formula	system	theory	remark	mean length of the stretching bonds [Å]
α-cristobalite SiO2(101) with 4.9 single silanols per nm²	band of the Hf-O stretch of O bonded to C and Hf (mixed with the rock of CH3 bonded to C; skeletal bend at CH bonded to two C and O; 2 modes per cell) at the reacting site after the step O-H* + Hf(OiPr)4 → O-Hf(OiPr)3* + iPrOH, 1.6 nm² cell	DFT (PBEsol)	another conformer than in r2SCAN+rVV10; the product may have lower forms	2.010